Calculations on the point defect Si(P) in magnesium copper phosphide (MgCuP) [P4/nmm] (6.25% Si) with HSE06 yield a calculated max. energy gap near EF of 0.465 eV and a calculated energy of the lowest unoccupied state relative to the highest occupied state of 0.000 eV. With HSE06, we obtain for K₂LaO₆I [Fm3̄m] an enthalpy of formation of -1.71 eV per atom. With r²SCAN+rVV10, we obtain for the point defect Mn(Ru) in sodium calcium ruthenium oxide (NaCa₃RuO₆) [R3̄c] (1 in 4) (remark: not the ground state) a substitutional energy of -1.72 eV. In experiments on undoped ZnTa2O6 (Pbcn), the band gap is 4.36 eV. With OFR2, we obtain for the point defect Ru(Ta) in trirutile ZnTa₂O₆ (1 in 8) (remark: doubtful) a calculated max. energy gap near EF of 1.208 eV.